| crystal | symmetry | functional | magnetic moment [μB/atom] |
|---|---|---|---|
| RbTlGe2Te3 | #198 | r2SCANh | 0.00 |
| Cu3WSe5 | #147 | r2SCAN+rVV10 | 0.00 |
| TlFeO2 | #167 | r2SCAN+U | 0.00 |
| GaV2O5 | #2 | r2SCAN+U | 0.00 |
| Zr3S | #8 | r2SCAN meta-GGA | 0.00 |
| CdBe2O3 | #6 | r2SCAN meta-GGA | 0.00 |
| Ag3InGeO5 | #33 | r2SCAN meta-GGA | 0.00 |
| ZrNbMoN5 | #99 | r2SCAN meta-GGA | 0.00 |